Computed values

Formula; Symmetry; System; Functional; Remark; Result
rock-salt TiN; Fm-3m; +1.5% uniaxial strain along [111]; DFT (LDA); -; "density of states within about 0.2 eV of the Fermi energy 0.427 states/eV per atom; Fermi-surface average of vF 6.961 10⁵ m/s"
hexagonal ZrP; P63/mmc; -; DFT-PBEsol; doubtful: the average over energy may be far from the value at the Fermi level itself, and can even change the other way; density of states within about 0.2 eV of the Fermi energy 0.277 states/eV per atom
orthorhombic Mo4Ta3Ti; Cmm2, no. 35; biaxially strained by +0.5% in the (010) plane; DFT (LDA); -; density of states within about 0.2 eV of the Fermi energy 0.939 states/eV per atom
hexagonal MoVN2; P-6m2, no. 187; -; revTPSS; -; density of states within about 0.2 eV of the Fermi energy 0.607 states/eV per atom
tetragonal RhLaGe3; I4mm, no. 107; biaxially strained by +2% in the (001) plane; BLYP; -; density of states within about 0.2 eV of the Fermi energy 0.383 states/eV per atom
bcc Au; -; -; DFT-r2SCAN; -; "density of states within about 0.2 eV of the Fermi energy 0.273 states/eV per atom; Fermi-surface average of vF 14.64 10⁵ m/s; elastic constant C11 143.6 GPa; elastic constant C12 153.2 GPa; elastic constant C44 54.46 GPa"
tetragonal MoH; P42/mmc, no. 131; constrained to the TiH lattice; DFT-PBE; -; "density of states within about 0.2 eV of the Fermi energy 0.686 states/eV per atom; Fermi-surface average of vF 4.265 10⁵ m/s"
Ni2CuAg; F-43m; -; DFT-PBEsol; -; "density of states within about 0.2 eV of the Fermi energy 1.282 states/eV per atom; Fermi-surface average of vF 1.671 10⁵ m/s; spin polarization around the Fermi energy -40.99 %; maximum spin magnetic moment on a single atom 0.216 μ_B"